Relaxed structures from a DFT study of CH2 adsorbed on Ru(0001) precovered with 0.6 cymene per nm²

They can include metastable forms and reference structures, such as a clean host or a free molecule. Learned potentials proposed many of the starting structures, and made any amorphous part.

A slab (C11H16Ru100), relaxed in rev-vdW-DF2 with the first 50 atoms held:
127
Lattice="13.5531 0 0 -6.7765 11.7373 0 0 0 25" pbc="T T F"
Ru 0 1.565 6
Ru 2.711 1.565 6
Ru 5.421 1.565 6
Ru 8.132 1.565 6
Ru 10.842 1.565 6
Ru -1.355 3.912 6
Ru 1.355 3.912 6
Ru 4.066 3.912 6
Ru 6.777 3.912 6
Ru 9.487 3.912 6
Ru -2.711 6.26 6
Ru 0 6.26 6
Ru 2.711 6.26 6
Ru 5.421 6.26 6
Ru 8.132 6.26 6
Ru -4.066 8.607 6
Ru -1.355 8.607 6
Ru 1.355 8.607 6
Ru 4.066 8.607 6
Ru 6.776 8.607 6
Ru -5.421 10.955 6
Ru -2.711 10.955 6
Ru 0 10.955 6
Ru 2.711 10.955 6
Ru 5.421 10.955 6
Ru 1.355 0.782 8.138
Ru 4.066 0.782 8.138
Ru 6.777 0.782 8.138
Ru 9.487 0.782 8.138
Ru 12.198 0.782 8.138
Ru 0 3.13 8.138
Ru 2.711 3.13 8.138
Ru 5.421 3.13 8.138
Ru 8.132 3.13 8.138
Ru 10.843 3.13 8.138
Ru -1.355 5.477 8.138
Ru 1.355 5.477 8.138
Ru 4.066 5.477 8.138
Ru 6.777 5.477 8.138
Ru 9.487 5.477 8.138
Ru -2.711 7.825 8.138
Ru 0 7.825 8.138
Ru 2.711 7.825 8.138
Ru 5.421 7.825 8.138
Ru 8.132 7.825 8.138
Ru -4.066 10.172 8.138
Ru -1.355 10.172 8.138
Ru 1.355 10.172 8.138
Ru 4.066 10.172 8.138
Ru 6.777 10.172 8.138
Ru 8.137 6.264 10.241
Ru 0.002 1.571 10.283
Ru 2.706 1.566 10.279
Ru 5.421 1.567 10.271
Ru 8.132 1.558 10.271
Ru 10.841 1.568 10.266
Ru -1.361 3.915 10.272
Ru 1.352 3.91 10.252
Ru 4.058 3.912 10.269
Ru 6.768 3.91 10.293
Ru 9.481 3.921 10.275
Ru -2.724 6.263 10.29
Ru -0.001 6.26 10.277
Ru 2.712 6.253 10.277
Ru 5.418 6.256 10.295
Ru -4.072 8.603 10.283
Ru -1.348 8.614 10.275
Ru 1.351 8.609 10.264
Ru 4.061 8.614 10.273
Ru 6.78 8.6 10.276
Ru -5.422 10.958 10.28
Ru -2.708 10.952 10.275
Ru 0.003 10.957 10.268
Ru 2.709 10.956 10.275
Ru 5.418 10.96 10.275
Ru 1.355 0.741 12.347
Ru 4.103 0.75 12.332
Ru 6.791 0.781 12.334
Ru 9.496 0.787 12.341
Ru 12.171 0.765 12.333
Ru 5.457 3.114 12.337
Ru 8.137 3.077 12.335
Ru 10.804 3.127 12.335
Ru -1.413 5.506 12.345
Ru -2.669 7.862 12.332
Ru -0.005 7.851 12.33
Ru 2.719 7.861 12.328
Ru 5.368 7.851 12.333
Ru -4.072 10.155 12.34
Ru -1.353 10.162 12.337
Ru 1.354 10.172 12.339
Ru 4.073 10.174 12.34
Ru 6.785 10.168 12.341
Ru -0.027 3.122 12.39
Ru 2.747 3.084 12.437
Ru 9.533 5.437 12.412
Ru 1.351 5.501 12.36
Ru 4.088 5.503 12.353
Ru 6.756 5.465 12.376
Ru 8.125 7.897 12.416
C 8.197 6.303 13.731
H 7.189 5.725 14.112
C 2.69 4.626 14.369
H 4.042 0.648 14.528
C 1.677 2.402 14.458
C 1.385 5.257 14.507
C 0.351 2.999 14.556
C 2.874 3.2 14.576
C 0.216 4.417 14.626
H 3.558 5.269 14.61
H 1.743 1.338 14.731
H 5.012 3.052 14.702
H -1.383 5.92 14.658
H 8.598 6.545 14.731
H -0.45 2.381 14.971
H 1.345 6.256 14.952
H -1.863 4.291 15.235
C -1.036 5.012 15.207
C 4.127 2.723 15.306
C 4.207 1.213 15.477
H 5.2 0.914 15.84
H 3.449 0.845 16.189
H -0.828 5.363 16.235
H 4.293 4.498 16.595
C 4.242 3.404 16.681
H 5.151 3.062 17.198
H 3.374 3.149 17.31

A slab (C11H16Ru100), relaxed in rev-vdW-DF2 with the first 50 atoms held:
127
Lattice="13.5531 0 0 -6.7765 11.7373 0 0 0 25" pbc="T T F"
Ru 0 1.565 6
Ru 2.711 1.565 6
Ru 5.421 1.565 6
Ru 8.132 1.565 6
Ru 10.842 1.565 6
Ru -1.355 3.912 6
Ru 1.355 3.912 6
Ru 4.066 3.912 6
Ru 6.777 3.912 6
Ru 9.487 3.912 6
Ru -2.711 6.26 6
Ru 0 6.26 6
Ru 2.711 6.26 6
Ru 5.421 6.26 6
Ru 8.132 6.26 6
Ru -4.066 8.607 6
Ru -1.355 8.607 6
Ru 1.355 8.607 6
Ru 4.066 8.607 6
Ru 6.776 8.607 6
Ru -5.421 10.955 6
Ru -2.711 10.955 6
Ru 0 10.955 6
Ru 2.711 10.955 6
Ru 5.421 10.955 6
Ru 1.355 0.782 8.138
Ru 4.066 0.782 8.138
Ru 6.777 0.782 8.138
Ru 9.487 0.782 8.138
Ru 12.198 0.782 8.138
Ru 0 3.13 8.138
Ru 2.711 3.13 8.138
Ru 5.421 3.13 8.138
Ru 8.132 3.13 8.138
Ru 10.843 3.13 8.138
Ru -1.355 5.477 8.138
Ru 1.355 5.477 8.138
Ru 4.066 5.477 8.138
Ru 6.777 5.477 8.138
Ru 9.487 5.477 8.138
Ru -2.711 7.825 8.138
Ru 0 7.825 8.138
Ru 2.711 7.825 8.138
Ru 5.421 7.825 8.138
Ru 8.132 7.825 8.138
Ru -4.066 10.172 8.138
Ru -1.355 10.172 8.138
Ru 1.355 10.172 8.138
Ru 4.066 10.172 8.138
Ru 6.777 10.172 8.138
Ru 8.142 6.267 10.241
Ru 2.707 10.956 10.249
Ru -0.001 1.566 10.286
Ru 2.707 1.562 10.278
Ru 5.414 1.568 10.288
Ru 8.134 1.563 10.279
Ru 10.845 1.56 10.276
Ru -1.356 3.913 10.273
Ru 1.351 3.912 10.275
Ru 4.063 3.911 10.269
Ru 6.772 3.915 10.282
Ru 9.48 3.924 10.27
Ru -2.718 6.258 10.281
Ru -0.001 6.259 10.275
Ru 2.709 6.258 10.288
Ru 5.421 6.257 10.287
Ru -4.071 8.597 10.28
Ru -1.352 8.614 10.268
Ru 1.358 8.607 10.274
Ru 4.059 8.613 10.274
Ru 6.781 8.6 10.264
Ru -5.423 10.952 10.274
Ru -2.711 10.955 10.272
Ru -0.003 10.953 10.278
Ru 5.418 10.961 10.274
Ru 1.355 0.774 12.34
Ru 4.044 0.78 12.336
Ru -0.007 3.128 12.34
Ru 2.709 3.128 12.34
Ru 5.401 3.143 12.334
Ru 8.13 3.13 12.324
Ru 10.844 3.176 12.332
Ru -1.363 5.475 12.344
Ru 1.353 5.485 12.34
Ru 4.059 5.476 12.339
Ru -2.669 7.846 12.336
Ru -0.031 7.792 12.333
Ru 5.406 7.817 12.323
Ru 6.823 10.149 12.33
Ru -4.067 10.162 12.343
Ru -1.4 10.151 12.329
Ru 6.734 0.809 12.363
Ru 9.496 0.819 12.365
Ru 12.24 0.803 12.357
Ru 9.547 5.438 12.423
Ru 6.761 5.467 12.375
Ru 2.717 7.772 12.353
Ru 8.128 7.887 12.417
Ru 1.324 10.15 12.365
Ru 4.107 10.157 12.399
C 8.207 6.301 13.744
H 7.202 5.725 14.118
H 6.344 1.001 14.196
C 2.765 9.504 14.412
C 4.016 11.604 14.41
C 9.556 0.62 14.528
C 1.514 10.227 14.526
C 4.045 10.164 14.543
C 1.516 11.668 14.605
H 11.715 0.406 14.689
H 8.617 6.535 14.742
H 2.732 8.435 14.685
H 9.638 1.626 14.938
H 0.668 9.676 14.935
H 5.231 8.418 15.029
H 6.141 9.951 15.05
C 7.047 0.67 15.067
H 7.88 2.703 15.11
C 5.167 9.49 15.287
H -1.076 10.689 15.315
C 7.333 2.002 15.763
C -0.688 11.542 15.893
H 6.383 2.487 16.027
H 5.221 0.408 16.194
H 5.005 9.569 16.378
H 7.916 1.846 16.685
H -0.19 11.165 16.8

A slab (C11H16Ru100), relaxed in rev-vdW-DF2 with the first 50 atoms held:
127
Lattice="13.5531 0 0 -6.7765 11.7373 0 0 0 25" pbc="T T F"
Ru 0 1.565 6
Ru 2.711 1.565 6
Ru 5.421 1.565 6
Ru 8.132 1.565 6
Ru 10.842 1.565 6
Ru -1.355 3.912 6
Ru 1.355 3.912 6
Ru 4.066 3.912 6
Ru 6.777 3.912 6
Ru 9.487 3.912 6
Ru -2.711 6.26 6
Ru 0 6.26 6
Ru 2.711 6.26 6
Ru 5.421 6.26 6
Ru 8.132 6.26 6
Ru -4.066 8.607 6
Ru -1.355 8.607 6
Ru 1.355 8.607 6
Ru 4.066 8.607 6
Ru 6.776 8.607 6
Ru -5.421 10.955 6
Ru -2.711 10.955 6
Ru 0 10.955 6
Ru 2.711 10.955 6
Ru 5.421 10.955 6
Ru 1.355 0.782 8.138
Ru 4.066 0.782 8.138
Ru 6.777 0.782 8.138
Ru 9.487 0.782 8.138
Ru 12.198 0.782 8.138
Ru 0 3.13 8.138
Ru 2.711 3.13 8.138
Ru 5.421 3.13 8.138
Ru 8.132 3.13 8.138
Ru 10.843 3.13 8.138
Ru -1.355 5.477 8.138
Ru 1.355 5.477 8.138
Ru 4.066 5.477 8.138
Ru 6.777 5.477 8.138
Ru 9.487 5.477 8.138
Ru -2.711 7.825 8.138
Ru 0 7.825 8.138
Ru 2.711 7.825 8.138
Ru 5.421 7.825 8.138
Ru 8.132 7.825 8.138
Ru -4.066 10.172 8.138
Ru -1.355 10.172 8.138
Ru 1.355 10.172 8.138
Ru 4.066 10.172 8.138
Ru 6.777 10.172 8.138
Ru 8.142 6.267 10.241
Ru 2.707 10.956 10.249
Ru -0.001 1.566 10.286
Ru 2.707 1.562 10.279
Ru 5.414 1.568 10.288
Ru 8.134 1.563 10.278
Ru 10.845 1.559 10.276
Ru -1.356 3.913 10.273
Ru 1.351 3.912 10.275
Ru 4.063 3.911 10.269
Ru 6.771 3.915 10.282
Ru 9.48 3.925 10.27
Ru -2.718 6.258 10.281
Ru -0.001 6.259 10.275
Ru 2.709 6.258 10.288
Ru 5.42 6.257 10.288
Ru -4.071 8.597 10.28
Ru -1.352 8.614 10.268
Ru 1.358 8.607 10.274
Ru 4.059 8.613 10.274
Ru 6.781 8.6 10.264
Ru -5.423 10.952 10.274
Ru -2.711 10.955 10.272
Ru -0.003 10.953 10.278
Ru 5.418 10.961 10.274
Ru 1.356 0.774 12.34
Ru 4.045 0.78 12.337
Ru -0.007 3.128 12.34
Ru 2.709 3.128 12.34
Ru 5.4 3.143 12.334
Ru 8.13 3.13 12.323
Ru 10.845 3.176 12.332
Ru -1.363 5.475 12.344
Ru 1.353 5.485 12.34
Ru 4.059 5.476 12.339
Ru -2.669 7.846 12.336
Ru -0.031 7.793 12.333
Ru 5.406 7.817 12.323
Ru 6.824 10.149 12.329
Ru -4.067 10.162 12.343
Ru -1.399 10.152 12.33
Ru 6.734 0.809 12.362
Ru 9.496 0.819 12.366
Ru 12.24 0.802 12.357
Ru 9.547 5.438 12.423
Ru 6.761 5.467 12.375
Ru 2.716 7.772 12.353
Ru 8.128 7.887 12.417
Ru 1.325 10.151 12.365
Ru 4.109 10.157 12.401
C 8.207 6.301 13.744
H 7.202 5.724 14.118
H 6.351 0.988 14.204
C 2.757 9.506 14.412
C 4.034 11.59 14.411
C 9.583 0.62 14.53
C 1.514 10.244 14.524
C 4.045 10.15 14.544
C 1.536 11.686 14.606
H 11.739 0.381 14.689
H 8.616 6.536 14.742
H 2.712 8.437 14.685
H 9.678 1.626 14.939
H 0.662 9.704 14.935
H 7.919 2.73 15.032
H 5.215 8.39 15.019
C 7.076 0.701 15.071
H 6.139 9.916 15.052
C 5.16 9.461 15.285
H -1.045 10.733 15.406
C 7.371 2.057 15.714
C -0.635 11.598 15.949
H 6.425 2.557 15.963
H 5.287 0.476 16.265
H 4.998 9.534 16.377
H 7.959 1.935 16.638
H -0.108 11.241 16.848

A slab (C11H16Ru100), relaxed in rev-vdW-DF2 with the first 50 atoms held:
127
Lattice="13.5531 0 0 -6.7765 11.7373 0 0 0 25" pbc="T T F"
Ru 0 1.565 6
Ru 2.711 1.565 6
Ru 5.421 1.565 6
Ru 8.132 1.565 6
Ru 10.842 1.565 6
Ru -1.355 3.912 6
Ru 1.355 3.912 6
Ru 4.066 3.912 6
Ru 6.777 3.912 6
Ru 9.487 3.912 6
Ru -2.711 6.26 6
Ru 0 6.26 6
Ru 2.711 6.26 6
Ru 5.421 6.26 6
Ru 8.132 6.26 6
Ru -4.066 8.607 6
Ru -1.355 8.607 6
Ru 1.355 8.607 6
Ru 4.066 8.607 6
Ru 6.776 8.607 6
Ru -5.421 10.955 6
Ru -2.711 10.955 6
Ru 0 10.955 6
Ru 2.711 10.955 6
Ru 5.421 10.955 6
Ru 1.355 0.782 8.138
Ru 4.066 0.782 8.138
Ru 6.777 0.782 8.138
Ru 9.487 0.782 8.138
Ru 12.198 0.782 8.138
Ru 0 3.13 8.138
Ru 2.711 3.13 8.138
Ru 5.421 3.13 8.138
Ru 8.132 3.13 8.138
Ru 10.843 3.13 8.138
Ru -1.355 5.477 8.138
Ru 1.355 5.477 8.138
Ru 4.066 5.477 8.138
Ru 6.777 5.477 8.138
Ru 9.487 5.477 8.138
Ru -2.711 7.825 8.138
Ru 0 7.825 8.138
Ru 2.711 7.825 8.138
Ru 5.421 7.825 8.138
Ru 8.132 7.825 8.138
Ru -4.066 10.172 8.138
Ru -1.355 10.172 8.138
Ru 1.355 10.172 8.138
Ru 4.066 10.172 8.138
Ru 6.777 10.172 8.138
Ru -1.356 3.904 10.24
Ru 4.064 8.609 10.246
Ru -0.004 1.573 10.283
Ru 2.71 1.565 10.27
Ru 5.422 1.569 10.278
Ru 8.132 1.565 10.269
Ru 10.843 1.574 10.275
Ru 1.343 3.91 10.278
Ru 4.068 3.912 10.283
Ru 6.776 3.916 10.277
Ru 9.499 3.913 10.275
Ru -2.709 6.261 10.282
Ru -0.006 6.267 10.276
Ru 2.719 6.262 10.276
Ru 5.419 6.262 10.275
Ru 8.126 6.261 10.264
Ru -4.065 8.606 10.282
Ru -1.355 8.611 10.265
Ru 1.352 8.608 10.284
Ru 6.775 8.61 10.274
Ru 5.422 10.944 10.276
Ru -5.419 10.955 10.284
Ru -2.713 10.956 10.278
Ru -0.006 10.96 10.286
Ru 2.709 10.956 10.279
Ru 1.344 0.793 12.344
Ru 4.068 0.783 12.34
Ru 6.766 0.805 12.336
Ru 9.497 0.837 12.331
Ru 12.207 0.772 12.327
Ru 2.695 3.137 12.342
Ru 5.429 3.137 12.341
Ru 8.144 3.127 12.343
Ru 6.809 5.442 12.331
Ru 1.368 5.475 12.323
Ru 9.447 5.502 12.331
Ru -2.708 7.837 12.34
Ru -0.038 7.815 12.328
Ru 8.177 7.812 12.33
Ru -4.065 10.163 12.342
Ru -1.377 10.173 12.337
Ru 0.07 3.095 12.421
Ru 10.781 3.097 12.422
Ru 4.066 5.421 12.354
Ru -1.354 5.502 12.374
Ru 2.683 7.806 12.361
Ru 5.461 7.803 12.405
Ru 1.312 10.194 12.368
Ru 4.066 10.209 12.362
Ru 6.825 10.203 12.354
C -1.357 3.84 13.73
H -1.375 5.003 14.109
H 0.941 10.42 14.198
C 4.14 7.152 14.41
C 5.373 9.258 14.411
C 5.414 7.821 14.549
C 2.882 7.867 14.521
C 4.133 10.005 14.523
C 2.873 9.308 14.599
H -1.337 3.377 14.732
H 4.113 6.083 14.684
H 6.292 9.806 14.685
H 2.042 7.31 14.935
H 4.207 11.011 14.934
H 6.613 6.087 15.051
H 7.511 7.627 15.057
C 1.623 10.039 15.066
H 9.232 0.331 15.191
H 0.269 8.317 15.235
C 6.54 7.16 15.299
C 0.644 9.154 15.844
C 1.911 11.342 15.816
H 7.737 0.08 16.1
H -0.231 9.75 16.139
H 6.378 7.25 16.39
H 2.493 11.148 16.73
H 1.118 8.752 16.753
